Calculated properties

AgO (P4/mbm) by r²SCAN (remark: the magnetic order is undecided) -> net magnetic moment μ 0.10 Bohr magnetons per atom
Ba2VN3 (No. 9) by r²SCAN+rVV10 -> net magnetic moment μ 0.00 Bohr magnetons per atom
Zr3HgN (No. 221) by r²SCAN -> net magnetic moment μ 0.11 Bohr magnetons per atom
TaSb (No. 194) by r²SCAN+rVV10 -> net magnetic moment μ 0.00 Bohr magnetons per atom
BaHgSbF (No. 129) by r²SCAN+rVV10 -> net magnetic moment μ 0.00 Bohr magnetons per atom
KSmTe2 (No. 166) by r²SCAN+rVV10 (remark: 4f moments left out) -> net magnetic moment μ 0.00 Bohr magnetons per atom
LiLaI2 (No. 194) by r²SCAN+rVV10 -> net magnetic moment μ 0.00 Bohr magnetons per atom
ZrNbSb (I4/mmm) by r²SCAN -> net magnetic moment μ 0.00 Bohr magnetons per atom
SbAsO4 (No. 11) by r²SCAN+D4 -> net magnetic moment μ 0.00 Bohr magnetons per atom
Na2SnOTe (Immm) by r²SCAN -> net magnetic moment μ 0.00 Bohr magnetons per atom
K3(NO2)2I (No. 12) by r²SCAN -> net magnetic moment μ 0.00 Bohr magnetons per atom
trimagnesium phosphate (No. 146) by r²SCAN -> net magnetic moment μ 0.00 Bohr magnetons per atom
Sr2MnZnSb2F2 (P-4m2) by r²SCAN -> net magnetic moment μ 0.00 Bohr magnetons per atom
CaB2C2 (No. 127) by r²SCAN -> net magnetic moment μ 0.00 Bohr magnetons per atom
MgZnSbN3 (No. 8) by r²SCAN -> net magnetic moment μ 0.00 Bohr magnetons per atom
Na3ScAl2F12 (No. 5) by r²SCAN -> net magnetic moment μ 0.00 Bohr magnetons per atom
KAsSe2 (No. 2) by r²SCAN+rVV10 -> net magnetic moment μ 0.00 Bohr magnetons per atom
ScMgPtGa (No. 216) by PBE -> net magnetic moment μ 0.00 Bohr magnetons per atom
Ba3PtHg (I4mm) by r²SCAN -> net magnetic moment μ 0.00 Bohr magnetons per atom
iridium ditelluride (No. 12) by r²SCAN -> net magnetic moment μ 0.00 Bohr magnetons per atom
TiNbC (No. 65) by r²SCAN -> net magnetic moment μ 0.00 Bohr magnetons per atom
LiSiS (No. 164) by HSE06 -> net magnetic moment μ 0.00 Bohr magnetons per atom
phosphorus oxynitride (No. 46) by HSE06 -> net magnetic moment μ 0.00 Bohr magnetons per atom
Ni3CoO4 (No. 65) by r²SCAN+U -> net magnetic moment μ 0.12 Bohr magnetons per atom